HfZrO4 [P2_1/m, #11]; HSE06+BSE; ground-state direct-exciton binding energy 0.973 eV; lowest dipole-allowed exciton energy 5.179 eV; refractive index at 589 nm including excitonic effects 1.856
CaAl2Si2O8 [P-3, #147]; HSE06+BSE; ground-state direct-exciton binding energy 0.969 eV; lowest dipole-allowed exciton energy 5.894 eV; refractive index at 589 nm including excitonic effects 1.675 [observed: CaAl2Si2O8 (anorthite, P-1): refractive index 1.59 (at 589 nm, average index)]
pyrochlore Sc2Si2O7; HSE06+BSE; ground-state direct-exciton binding energy 0.793 eV; lowest dipole-allowed exciton energy 5.048 eV; refractive index at 589 nm including excitonic effects 2.070 [observed: Sc2Si2O7 (C2/m): refractive index 1.803 (at 589 nm, greatest principal value)]
SrGeTa2O8 [C2/m, #12]; HSE06+BSE; ground-state direct-exciton binding energy 1.062 eV; lowest dipole-allowed exciton energy 5.106 eV; refractive index at 589 nm including excitonic effects 1.909
BaSnF6 [R-3m, #166]; HSE06+BSE; ground-state direct-exciton binding energy 2.152 eV; lowest dipole-allowed exciton energy 6.027 eV; refractive index at 589 nm including excitonic effects 1.582
BBr3 [P63/m], at 2 GPa; HSE06+BSE; ground-state direct-exciton binding energy 2.035 eV; lowest dipole-allowed exciton energy 4.292 eV; refractive index at 589 nm including excitonic effects 2.020
MgSeO4 [I-4]; HSE06+BSE; ground-state direct-exciton binding energy 2.963 eV; lowest dipole-allowed exciton energy 4.711 eV; refractive index at 589 nm including excitonic effects 1.568
ZrTiSi2O8 [I-4m2, #119]; HSE06+BSE; ground-state direct-exciton binding energy 0.618 eV; lowest dipole-allowed exciton energy 3.809 eV; refractive index at 589 nm including excitonic effects 2.221